First-principles data

With DFT (LDA), we obtain for In2BiAs (P-4m2) a single-crystal elastic constant C44 of 22.98 GPa, a νH of 0.326, a vL (polycrystal) of 3.313 km/s, a polycrystalline transverse sound velocity of 1.683 km/s and a Debye temperature ΘD from the average sound velocity of 176.2 K. Calculations on ordered Y3Sc0.5Al0.5N4 (P2/m, monoclinic) with DFT (r2SCAN) yield an atomic volume of 13.5 A^3/atom. Calculations on Ba2SnTe3 (P-3m1, trigonal) with mBEEF yield a calculated direct band gap of 1.739 eV. Calculations on PbTi2NbO6 (Fm-3m, cubic) (at 8 GPa) with MACE-MPA-0 (machine-learned potential) yield an atomic volume of 11.8 A^3/atom. With PET-OMat-S (machine-learned potential), we obtain for SrGd2NiO5 (Immm, orthorhombic) a lowest optical-branch frequency at the BZ center (negative for an imaginary mode) of -70.39 1/cm. With DFT (r2SCAN), we obtain for ordered Sr0.75Ca0.25Se (Pm-3m, cubic) (+1.12% shear strain between [110] and [001]) a calculated direct band gap of 2.627 eV. With DFT (r2SCAN), we obtain for ZrTa3C2 (C2/m, monoclinic) an atomic volume of 14.5 A^3/atom. With HSE12s+SOC, we obtain for HfPt2Se5Te (P3m1, trigonal) a calculated band gap of 0.00 eV. Calculations on Ti4FeAu3 (P4/mmm, tetragonal) (+1.5% biaxial strain in the (110) plane) with DFT (PBEsol) yield an atomic volume of 15.5 A^3/atom. Calculations on Cs2InH5 (P4/mmm, tetragonal) with vdW-DF3-opt1 yield a calculated direct band gap of 1.832 eV. Calculations on Al4SiO8 (C2/m) with DFT (PBEsol) yield an atomic volume of 9.6 A^3/atom. With DFT (r2SCAN), we obtain for ScCoC (P4_2/mmc, tetragonal) (spins alternating (110) planes) an electronic DOS in a window of about ±0.4 eV centered on the Fermi energy of 0.429 states/eV per atom. Calculations on Ti8Mn3Ag (P4/mmm) with DFT (r2SCAN) yield an atomic volume of 15.1 A^3/atom. With MS2, we obtain for wurtzite mercury selenide (P6_3mc, hexagonal) an E − E_rocksalt of -101.0 meV/atom. With TM, we obtain for SnPt3S8 (C2/m, monoclinic) (-2.4% biaxial strain in the (100) plane) a calculated direct band gap of 1.267 eV. Calculations on Al5N2P2Bi (I-4m2) with PET-OMat-S (machine-learned potential) yield a single-crystal elastic constant C44 of 9.15 GPa, a νH of 0.387, a vL (polycrystal) of 5.279 km/s, a polycrystalline transverse sound velocity of 2.268 km/s and a Debye temperature ΘD from the average sound velocity of 292.4 K. Calculations on Cu2CdGeTe4 (I-4, tetragonal) with DFT (r2SCAN) yield a calculated band gap of 0.00 eV. Calculations on MnCo2 (Fd-3m, cubic) (on the lattice of TiCo2) with PET-OMat-S (machine-learned potential) yield an isotropic shear modulus μ (Hill approximation) of 51.61 GPa, a Young's modulus (Voigt–Reuss–Hill average) of 139.9 GPa, a single-crystal elastic constant C11 of 200.3 GPa, a single-crystal elastic constant C12 of 141.0 GPa, a single-crystal elastic constant C44 of 74.74 GPa and a νH of 0.355. Calculations on PbSnZnSe3 (I4mm, tetragonal) with BEEF-vdW yield an electronic DOS in a window of about ±0.2 eV centered on the Fermi energy of 0.133 states/eV per atom. Calculations on TiAg3 (Fm-3m, cubic) with v2-sregTM yield an electronic DOS in a window of about ±0.2 eV centered on the Fermi energy of 0.951 states/eV per atom and an average vF of 2.993 10⁵ m/s. Calculations on ordered PbHf0.5Ti0.5O3 (Fm-3m, cubic) with HSEsol yield a calculated direct band gap of 3.519 eV. With DFT (r2SCAN), we obtain for ordered Ba0.5Sr0.5PdRh2In4 (P2/m, monoclinic) a ⟨d⟩ from the Pd site to its 14 NNs of 2.954 Å. With hybrid DFT (HSE06), we obtain for ordered CsEuP0.5As0.5 (P4mm, tetragonal) (on the lattice of Cs2Ca2PAs) (remark: doubtful) a calculated band gap of 1.34 eV. With DFT (r2SCAN), we obtain for SrAu2Zn2 (P4/nmm, tetragonal) a density of 9.568 g/cc, a mean NN distance of 2.753 Å, a cell parameter a of 4.528 Å, a unit-cell edge length c of 10.37 Å and a mean first-shell distance at the Zn site of 2.611 Å. With DFT (r2SCAN), we obtain for CoAl6Ge2 (P-62c) an electronic DOS in a window of about ±0.4 eV centered on the Fermi energy of 0.410 states/eV per atom. With PBEsol+DMFT, we obtain for Fe2B (diiron boride) (I4/mcm, tetragonal) (+1.2% biaxial strain in the (001) plane) a max. long-lived d moment (PM state) of 0.933 μB, a maximum short-time (τ = 0) d-shell moment of 1.960 μB and a quasiparticle mass enhancement factor m*/mb of 2.243. With MACE-MPA-0 (machine-learned potential), we obtain for Cu10Au2In3Bi (Pmmm) (remark: without LO-TO splitting) an ω_max(Γ) of 189 1/cm. With DFT (LDA), we obtain for Xe (xenon) (P6_3/mmc, hexagonal) a calculated band gap of 5.82 eV. Experimentally, Xe (fcc, Fm-3m) has a band gap of 9.3 eV. With rev-vdW-DF2, we obtain for ordered Al0.5In0.25Ga0.25Se0.5S0.5 (P1, triclinic) (remark: doubtful: it relaxed to a cell whose proportions differ from the given one's by over 8%) a formation enthalpy of -0.70 eV/atom. Calculations on CsPdC2N2Br (I4/mmm, tetragonal) (at 4 GPa) with hybrid DFT (HSE06) yield an atomic volume of 22.1 A^3/atom. Calculations on CeCoAs2 (P4/nmm, tetragonal) (on the lattice of CePdAs2) with DFT (PBEsol) yield a spin polarization near EF of 14.83 % and a largest on-site spin moment of 0.685 μB. With r2SCAN+rVV10, we obtain for TlCuSe (P4/nmm, tetragonal) an atomic volume of 22.4 A^3/atom.